DFT results

r2SCAN run on Ir2 Nb1 [#191] finished: crystal density = 17.00 g/cm3, nearest-neighbor distance averaged over all atoms = 2.621 Å, length of lattice vector a = 4.388 Å, c-axis length = 2.796 Å, mean bond length between the Ir site and its 11 nearest neighbours = 2.778 Å
LDA run on Bi1 In2 Sb1 [#115] finished: C44 = 22.93 GPa, Voigt-Reuss-Hill Poisson ratio ν_VRH = 0.317, longitudinal wave speed c_L in a polycrystal = 3.200 km s⁻¹, S-wave velocity of the polycrystalline material = 1.655 km s⁻¹, Debye temperature Θ_D from the average sound velocity = 167.7 K